DFT results

Task: estimate the GFN1-xTB (tight binding) result for WMo$_3$S$_8$ in P$\bar{6}$m2 (-1% biaxial strain parallel to (0001)) (remark: doubtful: it relaxed to a cell whose proportions differ from the given one's by over 8%).
Answer: hole mass (harmonic mean over directions) 0.898 m_e, energy relative to the unstrained cell 2.263 meV/atom and mean in-plane stress, positive in tension -2.098 GPa

Task: estimate the r2SCAN meta-GGA result for a sheet of Cd$_2$SSe.
Answer: hole mass (harmonic mean over directions) 0.265 m_e

Q: What does DFT (PBEsol) give for CaMgPt3O8 in R3m (remark: doubtful)?
A: The hole mass (harmonic mean over directions) is 6.914 m_e.

Q: What does TPSS give for La$_2$LuAlO$_6$ in C2/m (+1.6% [001] uniaxial strain, lateral dimensions fixed)?
A: The hole mass (harmonic mean over directions) is 1.314 m_e.

Task: estimate the r²SCAN+D3(BJ) result for a sheet of Bi$_2$InSbSe$_6$.
Answer: hole mass (harmonic mean over directions) 0.920 m_e

Q: What does DFT (PBE) give for Sc$_2$GeSiO$_7$ in Cm (+1.6% biaxial strain parallel to (010))?
A: The hole mass (harmonic mean over directions) is 2.457 m_e, the energy relative to the unstrained cell is 4.070 meV/atom and the mean in-plane stress, positive in tension is 3.455 GPa.

Q: What does DFT (PBEsol) give for CdZnS$_2$ in P3m1 (+1.5% biaxial strain parallel to (0001))?
A: The hole mass (harmonic mean over directions) is 0.365 m_e.

Q: What does DFT (PBEsol) give for Pb$_2$SnTiO$_6$ in Fm$\bar{3}$m?
A: The hole mass (harmonic mean over directions) is 0.527 m_e.

Q: What does DFT (PBE) give for Sn$_4$Se$_5$S$_3$ in Cm (+1% [100] uniaxial strain, lateral dimensions fixed) (remark: doubtful)?
A: The hole mass (harmonic mean over directions) is 0.735 m_e.

Q: What does DFT (PBEsol) give for chromium tantalate (CrTaO$_4$) in I4$_1$md (under biaxial strain of +2.4% in the (110) plane, other dimensions fixed)?
A: The hole mass (harmonic mean over directions) is 1.935 m_e, the largest spin moment on one atom is 2.788 μB, the energy relative to the unstrained cell is 18.31 meV/atom and the mean in-plane stress, positive in tension is 11.31 GPa.

Task: estimate the PBEsol+D3(BJ) result for Ga2AlAs2P in I-4m2.
Answer: hole mass (harmonic mean over directions) 0.181 m_e

Task: estimate the DFT (PBEsol) result for Rb$_2$TeCl$_3$Br$_3$ in R3m.
Answer: hole mass (harmonic mean over directions) 1.597 m_e

Task: estimate the PBE+D3(BJ) result for calcite LuBO3 in R-3c (+1% biaxial strain in the (0001) plane).
Answer: hole mass (harmonic mean over directions) 1.339 m_e, energy relative to the unstrained cell 1.993 meV/atom and mean in-plane stress, positive in tension 2.770 GPa

Task: estimate the DFT (PBEsol) result for InScN$_2$ in P3m1 ([1$\bar{1}$00] axis strained uniaxially by +2%) (remark: doubtful).
Answer: hole mass (harmonic mean over directions) 0.610 m_e

Q: What does DFT (PBE) give for anatase hafnia in I4$_1$/amd (at p = 9 GPa)?
A: The hole mass (harmonic mean over directions) is 0.984 m_e.

Task: estimate the DFT-LDA result for WMoS$_4$ in R3m (+3% biaxial strain parallel to (0001)) (remark: doubtful: the gap is so narrow that the bands may be inverted).
Answer: hole mass (harmonic mean over directions) 0.533 m_e

Q: What does PW91 give for wurtzite AlN in P63mc?
A: The hole mass (harmonic mean over directions) is 0.660 m_e.

Q: What does DFT (PBE) give for 15R-zinc sulphide?
A: The hole mass (harmonic mean over directions) is 0.396 m_e.
Experimentally, ZnS (phase not stated) has a hole mass of 0.59 m_e.

Q: What does DFT (PBEsol) give for monoclinic LiYO$_2$ in P2$_1$/c ([010] axis strained uniaxially by -2.4%) (remark: doubtful)?
A: The hole mass (harmonic mean over directions) is 1.462 m_e.

Task: estimate the DFT (PBE) result for indium(III) oxide (In$_2$O$_3$) in Pbcn (remark: doubtful).
Answer: hole mass (harmonic mean over directions) 2.208 m_e

Task: estimate the DFT (PBEsol) result for the lutetium yttrium aluminum oxide LuYAl₂O₆ in P4/mmm, no. 123 (at p = 8 GPa).
Answer: hole mass (harmonic mean over directions) 0.718 m_e

Task: estimate the PBE+U result for CuMgHBr$_2$ in P2/m.
Answer: hole mass (harmonic mean over directions) 0.925 m_e

Task: estimate the DFT (PBEsol) result for AlScInN3 in C2/m (C2 order with 57% unlike pairs).
Answer: hole mass (harmonic mean over directions) 0.559 m_e and energy relative to the Imm2 order -14.13 meV/atom

Q: What does DFT (PBEsol) give for monoclinic ZrO2 in P21/c (remark: doubtful)?
A: The hole mass (harmonic mean over directions) is 2.764 m_e.

Task: estimate the DFT (PBE) result for GeSi2 in Cm (+1.6% uniaxial strain along [010]) (remark: doubtful: the gap is so narrow that the bands may be inverted).
Answer: hole mass (harmonic mean over directions) 0.247 m_e

Task: estimate the RPBE result for Ga$_2$AlN$_3$ in P6$_3$mc.
Answer: hole mass (harmonic mean over directions) 0.608 m_e

Task: estimate the AM05 result for CaMgAsI in Pmm2 (remark: doubtful).
Answer: hole mass (harmonic mean over directions) 1.965 m_e

Task: estimate the DFT (PBE) result for ZnTlScO$_4$ in R3m.
Answer: hole mass (harmonic mean over directions) 1.384 m_e, shear modulus (Hill average) 43.02 GPa, Young's modulus (Hill average) 116.3 GPa, elastic constant C11 202.7 GPa and elastic constant C12 124.9 GPa

Task: estimate the DFT (PBEsol) result for zirconium oxysulfide (ZrOS) in I$\bar{4}$m2 (remark: doubtful: the gap is so narrow that the bands may be inverted).
Answer: hole mass (harmonic mean over directions) 0.785 m_e

Q: What does DFT (PBEsol) give for InAl$_7$N$_8$ in P4/mmm?
A: The hole mass (harmonic mean over directions) is 0.435 m_e.

Task: estimate the DFT (PBE) result for H$_2$NbBiO$_6$ in R$\bar{3}$ (remark: doubtful).
Answer: hole mass (harmonic mean over directions) 0.934 m_e

Task: estimate the DFT (PBE) result for Cs₄PtNiH₄ in P4/mmm (remark: doubtful).
Answer: hole mass (harmonic mean over directions) 3.377 m_e